Simulation summary

1. AlGa2O6Sc in R3, rhombohedral: PBE density 5.023 g/cm^3, mean nearest-neighbour (NN) spacing 1.939 angstrom, cell length a 5.069 angstrom, c-axis lattice parameter 13.70 angstrom, mean nearest-neighbour (NN) distance of gallium for a coordination number of 6 2.037 angstrom, mean nearest-neighbour (NN) distance of scandium for a coordination number of 6 2.128 angstrom
2. MnRh in Pm-3m, (110) surface, 8.4 Å film: SevenNet-0 (machine-learned potential) E_surf 1.53 J m⁻²
3. WMoS2Se2 in P3m1, neutral S-on-Mo antisite, 24-atom cell, from the pure elements: optB86b-vdW (remark: doubtful: it includes the strain energy of another functional's geometry) formation energy E_f 5.63 eV
4. Ti2Cl3IBr2 in Pm: PBE+D3(BJ) density 3.776 g/cm^3, mean nearest-neighbour (NN) spacing 2.486 angstrom, cell length a 6.287 angstrom, lattice constant b 5.822 angstrom, c-axis lattice parameter 6.594 angstrom, cell angle beta (conventional cell) 117.0 °
5. CdHgTe2, (11-20) film, about 7 Å thick ({110} on the underlying cubic axes), with Se for the outermost Te: HSE06@PBE VBM depth below vacuum 5.90 eV
6. (11-20)-oriented S3SeZn4 surface in P3m1, trigonal, 7.7-Å-thick slab: PBEsol E_surf 0.42 J m⁻²
7. HfZrTi4N6 in C2/m, neutral Hf-on-Ti antisite (site 1 of 2), 24-atom cell, from the pure elements: PET-OMAD-S (machine-learned potential) formation energy E_f 0.10 eV
8. (11-20)-oriented PbSSnTe surface in R3m, rhombohedral, 8.6-Å-thick slab: HSE06 electron affinity 3.45 eV
9. GePdPtSi in Pm, monoclinic: WC average DOS within approximately ±0.4 eV of the Fermi level 0.261 states/eV per atom
10. 14H-CdI2, 2D sheet, 3 layers thick: HSE06@PBE electron affinity 3.64 eV
11. (11-20)-oriented GeSi surface in P-3m1, trigonal, 11.9 Å thick hydrogen-passivated film: HSEsol calculated lowest direct bandgap 1.671 eV
12. CrN4Ti3 in P4/mmm, tetragonal, Vac_Cr[0] defect, 32 atoms per supercell: r2SCAN average DOS within approximately ±0.4 eV of the Fermi level 0.341 states/eV per atom, degree of spin polarisation around EF 7.36 %, total spin moment ms of the cell 2.405 μB, maximum spin magnetic moment on a single atom 2.483 μB
13. WMoTe4 in Pmmn, sheet, 2 layers: HSE06@PBE calculated electronic band gap 1.39 eV
14. C2GaV in P3m1, trigonal: PET-OMAD-S (machine-learned potential) average volume per atom 11.7 Å^3/atom
15. Cs2HfS3 in P21/m, monoclinic: PBEsol Voigt–Reuss–Hill shear modulus 19.90 GPa, isotropic Young's modulus in the Voigt–Reuss–Hill (VRH) scheme 50.01 GPa
16. CdHgSSe in R3m, rhombohedral: PBE average volume per atom 28.4 Å^3/atom
17. HfO8Si2Sn in I-4m2, tetragonal, Sc_Sn defect, 1 in every 4 substituted: PBE cell length a 6.616 angstrom, c-axis lattice parameter 6.046 angstrom, ⟨dNN⟩ (dopant site, 8-fold coordination) 2.238 angstrom, relative change in volume per atom 0.259 %
18. Cd2Zn2S3Se in Pmm2, neutral S vacancy (next to 2 Cd and 2 Zn), 32-atom cell, from the pure elements: MACE-MPA-0+D3(BJ) (machine-learned potential) formation energy E_f 3.32 eV
19. 1T-CoTe2, 2D sheet, 3 layers thick: vdW-DF-C09 cleaving energy 0.93 J m⁻²
20. C4Nb2TaTi in P4mm, tetragonal: r2SCAN+SOC average DOS within approximately ±0.2 eV of the Fermi level 0.332 states/eV per atom
21. Ga4TeSe3 in P3m1, neutral Se vacancy (site 3 of 3), 32-atom cell: r2SCAN+rVV10 calculated widest band gap in the vicinity of the Fermi level 0.526 eV, calculated electronic gap between occupied and empty levels 0.526 eV
22. (100)-oriented Bi2Ga3P surface in Imm2, orthorhombic, 6.4-Å-thick slab: r2SCAN+SOC (remark: doubtful: it includes the strain energy of another functional's geometry) E_surf 0.47 J m⁻²
23. MnFeTe2 in P-4m2, sheet, 2 layers: LDA cleaving energy 0.36 J m⁻²
24. GaInS2 in P-3m1, trigonal, 2D sheet, 1L: PBE0@PBE (remark: doubtful) VBM depth below vacuum 7.43 eV
25. (110)-oriented MnZn surface in Pm-3m, cubic, 6.2-Å-thick slab: LDA average DOS within approximately ±0.2 eV of the Fermi level 0.924 states/eV per atom, degree of spin polarisation around EF -53.07 %, maximum spin magnetic moment on a single atom 3.190 μB
26. RbNaTiO3 in C2/c: PBEsol static dielectric constant ε0 10.7
27. (110)-oriented sphalerite TeZn surface, 4.4-Å-thick slab: PBE E_surf 0.19 J m⁻² [experimental value: surface energy = 0.56 J/m² ((110) face, fracture energy, fracture experiments)]
28. CuPt-ordered GaInSb2 in R3m, rhombohedral, Vac_Ga[0] defect, 28-atom supercell, referenced to the pure elements: PBEsol formation energy E_f 2.00 eV
29. BN in Fmm2, orthorhombic, C_N defect, +0.75% biaxial strain in the (010) plane, 1/12 doping: r2SCAN (remark: doubtful: it includes the strain energy of another functional's geometry) substitution energy 4.14 eV
30. C2SiV in P3m1, trigonal, Va_V[0] defect (site 1 of 2), 32 atoms per supercell: PBE (remark: doubtful: the average over energy may be far from the value at the Fermi level itself, and can even change the other way) average DOS within approximately ±0.4 eV of the Fermi level 0.394 states/eV per atom
31. (101)-oriented MnPt surface in P4/mmm, tetragonal, 8.9-Å-thick slab: PBEsol (remark: not the ground state) average DOS within approximately ±0.2 eV of the Fermi level 0.601 states/eV per atom, degree of spin polarisation around EF 3.87 %, maximum spin magnetic moment on a single atom 3.817 μB
32. SrSi2 in P4332, (001) surface, 8.2 Å film: r2SCAN WF 3.58 eV